DFT results

compound; space group; case; functional; remark; result
alpha-quartz O2Si; P3_221, No. 154; complex formed by O-site C and Si-site Hf; r²SCAN; C_O–Hf_Si(-2) has rearranged away from the named sites; association energy (positive if bound) for (C_O-Hf_Si)[2-] formed from C_O[2-] + Hf_Si[0] 1.26 eV
β-Ga2O3; -; complex formed by O-site Cl and O-site F; HSE06; -; "association energy (positive if bound) for Fermi level at the host's own trapped hole's level -0.22 eV; association energy (positive if bound) for E_F at midgap -0.22 eV; association energy (positive if bound) for E_F at the CBM -0.22 eV; association energy (positive if bound) for neutral pair from neutral constituents -0.22 eV"
monoclinic HfO2; -; complex formed by Hf-site La and Hf-site Nb; r²SCAN; -; "association energy (positive if bound) for (La_Hf-Nb_Hf)[+] formed from La_Hf[0] + Nb_Hf[+] 0.22 eV; association energy (positive if bound) for (La_Hf-Nb_Hf)[0] formed from La_Hf[-] + Nb_Hf[+] 0.36 eV; association energy (positive if bound) for (La_Hf-Nb_Hf)[-] formed from La_Hf[-] + Nb_Hf[0] 0.15 eV; association energy (positive if bound) for (La_Hf-Nb_Hf)[2-] formed from La_Hf[-] + Nb_Hf[-] -0.09 eV"
monoclinic ZrO2; P21/c; Si on Zr's site next to a vacancy of O; HSE06; some electrons of Si_Zr(-2) may be the host's own; association energy (positive if bound) for E_F at the CBM 0.53 eV
BN; F-43m, No. 216; complex formed by B-site Be and a B vacancy; r²SCAN; "Be_B–v_B(-3) may not be converged; Be_B–v_B can rearrange into a lower defect"; association energy (positive if bound) for (Be_B-V_B)[3-] formed from Be_B[-] + V_B[2-] -1.12 eV